{"formula": "BHBr2 on Mo(110)", "xc": "rev-vdW-DF2", "remark": "some starts fell apart, so it may be short-lived", "shortest adsorbate-to-substrate Br–Mo bond distance [angstrom]": 2.66, "shortest adsorbate-to-substrate B–Mo bond distance [angstrom]": 2.27, "shortest adsorbate-to-substrate H–Mo bond distance [angstrom]": 1.95, "adsorbate Br–B bond length [angstrom]": 2.09, "adsorbate B–H bond length [angstrom]": 1.28}